HSE06 gives ditin trioxide (Sn2O3) (P2_1/c) a calculated energy gap of 2.63 eV.